Calculated properties

FeOsSi$_{2}$ (Fm-3m, cubic)
functional: r²SCAN
volumetric mass density: 10.81 g cm⁻³
formation energy with respect to competing phases: 117 meV atom⁻¹
E$_{coh}$ per atom: 5.79 eV/atom
DOS at the Fermi level: 0.10 per eV per atom

YGa$_{3}$ (Pm-3m, cubic)
functional: r2SCAN, for the best-conducting or the mean polarisation
first plasmon energy E$_{p}$ (best-conducting or mean polarisation): 14.22 eV

ErSc$_{3}$O$_{6}$ (Ibca, orthorhombic)
functional: r²SCAN
static dielectric constant κ: 15.8

ZrRu$_{2}$Si$_{2}$ (I4/mmm, tetragonal)
functional: r²SCAN
computed E$_{gap}$: 0.00 eV